Simulation summary

HfCp(NMe2)3 adsorbed on fluorinated bixbyite Y2O3(111), with 3.1 bridging F per nm², coverage 0.52 per nm², intact by r2SCAN+rVV10 -> min. d(N–Y), adsorbate N to surface Y 2.70 Å, min. d(Hf–F), adsorbate Hf to surface F 2.14 Å, largest change in Hf-N bond length on adsorption 0.149 Å, largest change in Hf-C bond length on adsorption 0.029 Å, largest change in C-N bond length on adsorption 0.021 Å